We ran r2SCAN+rVV10 on GaSn2Bi (I-42d) and found that its surface energy of the most stable facet and termination is 0.40 J m-2. We ran r2SCAN meta-GGA on Sr23Hf4OsO32 (Cmmm) and found that its bulk modulus B is 95 GPa. We ran HSE06 hybrid DFT on VBr<sub>3</sub> (vanadium(III) bromide) (R-3) and found that its calculated minimum direct band gap is 2.52 eV. When Ti<sub>16</sub>OsC<sub>8</sub>As<sub>7</sub> (P-6m2) is calculated with r2SCAN meta-GGA, the atomic volume is 13 Å³ per atom. We ran r2SCAN meta-GGA on Pt<sub>5</sub>Cu<sub>3</sub> (R-3m) and found that its ΔH<sub>f</sub> is -0.2 eV per atom. We ran HSE06 hybrid DFT on Sr<sub>2</sub>GaTaO<sub>6</sub> (strontium gallium tantalate) (I4/m) and found that its calculated minimum direct band gap is 5.70 eV and its bandgap calculated with spin–orbit coupling (SOC) is 5.60 eV. We ran r2SCAN meta-GGA on a (20-1)-oriented surface of cuspidine-type La<sub>4</sub>Ga<sub>2</sub>O<sub>9</sub> and found that its surface energy per unit area is 1.0 J m-2. We ran the study of a defect (r2SCAN+rVV10, against HSE06's band edges) on Sb on Se's site in Mg4TeSe2S (P-4m2) and found that its mid-gap defect formation energy in the most favourable chemical-potential limit is 1.20 eV.